Computed values

Q: What does HSE12s give for MgZr$_3$(100) (space group Pmmn) (thickness t = 10.3 Å)?
A: The theoretical bandgap energy is 0.00 eV.

Task: estimate the HISS result for BaLaAu$_4$ (space group P6/mmm).
Answer: theoretical bandgap energy 0.00 eV

Task: estimate the PBEsol result for Ca$_2$Ni$_3$O$_8$ (space group C2/m).
Answer: theoretical bandgap energy 0.57 eV

Q: What does HSE06 give for Zr$_2$CoPt (space group Pmc2$_1$)?
A: The theoretical bandgap energy is 0.00 eV.